First-principles data

When rhombohedral CdIn4As4S (R3m) is calculated with DFT (PBE), the volume per atom is 29.0 Å3/atom. When the (001) surface of RhGe (Pnma) (6.5 Å film) is calculated with DFT (PBE), the average DOS within approximately ±0.2 eV of the Fermi level is 0.504 states/eV per atom.